Simulation summary

We ran LDA on the (11-20) surface of PbCdSSe in R3m (8.1 Å film) and found that its VBM depth below vacuum is 5.04 eV.

When the (110) facet of Y2Sc2InN5 in I4/mmm, tetragonal (7.1 Å film) is calculated with LDA, the VBM depth below vacuum is 3.83 eV.